DFT results

Crystal  Space group  Case  Method  Remark  Result
TiB₂  P6/mmm  vacancy-mediated iron diffusion, on the Ti sublattice, in a pair with one Ti vacancy  r²SCAN  not checked against measurements; activation energies built on it missed their lab check  migration energy in the (001) plane 5.25 eV; upper bound on the migration barrier for three-dimensional diffusion 8.73 eV; E_saddle,max (solute hops) − E_min (solute–vacancy pair) 2.84 eV
TiSi2  Cmcm  Pt migration by the interstitial mechanism, axes a < c < b  PBEsol on r2SCAN geometries  not checked against measurements  activation energy for migration in the [100] direction 2.58 eV; migration energy in the (010) plane 2.69 eV; upper bound on the migration barrier for three-dimensional diffusion 3.71 eV; solution energy at the highest saddle point, relative to bulk Pt 4.01 eV
Pd₂Si  P-62m  interstitial gold (Auᵢ) diffusion  RPBE on r2SCAN geometries  not checked against measurements; the whole cell distorts, so it may depend on the cell's size  migration energy in the (001) plane 3.07 eV; upper bound on the migration barrier for three-dimensional diffusion 3.18 eV; solution energy at the highest saddle point, relative to bulk Au 3.69 eV
diffusion of the O vacancy along the (210) twin boundary in monoclinic HfO2  -  charge +2  GGA-PBEsol  the same calculation in r2SCAN missed its lab check; no finite-size charge correction; the two grains differ in potential  energy barrier to migration along [001] 0.95 eV; activation energy for in-plane migration normal to [001] 1.64 eV; excess migration barrier over bulk for the easiest direction 0.18 eV
diffusion of the pair of substitutional Al and a vacancy on Si sites along the (114)[1-10] symmetric tilt grain boundary in C11b MoSi2  -  -  GGA-PBEsol  not checked against measurements  energy barrier to migration along [1-10] 2.21 eV; energy barrier to migration along [22-1] 3.45 eV; excess migration barrier over bulk for the easiest direction 1.59 eV; migration barrier in the easiest direction minus the bulk's, plus the segregation energy -1.00 eV
Pt  Fm-3m  v_Pt-mediated In_Pt diffusion, path: the lowest for long-range travel  GGA-PBEsol  -  migration energy barrier 1.38 eV
IrO₂  P4₂/mnm  interstitial osmium (Osᵢ) diffusion  PBEsol on r2SCAN geometries  not checked against measurements; a structure wasn't relaxed in its final electronic state  activation energy for migration in the [001] direction 0.48 eV; barrier to long-range 3D migration 1.64 eV; solution energy at the highest saddle point, relative to bulk Os 6.31 eV; relative energy of the true interstitial configuration, referenced to the most stable configuration with the atom on a host site 0.46 eV; direct interstitial hopping barrier (no intermediate substitutional configuration) 0.03 eV
diffusion of the pair of substitutional Cl and a vacancy on Ni sites along the coincidence interface of NiAl(110) with Si-terminated 3C-SiC(111)  -  periodic interface cell with 10:14 surface cells, 10.9° between the lattices, SiC strain 1.4% × -0.6%  RPBE  the same calculation in r2SCAN missed its lab check; an idealized interface; a path might leave an antisite behind  energy barrier to migration along [001] 3.12 eV; energy barrier to migration along [1-10] 2.95 eV; excess migration barrier over bulk for the easiest direction 0.37 eV; migration barrier in the easiest direction minus the bulk's, plus the segregation energy -2.05 eV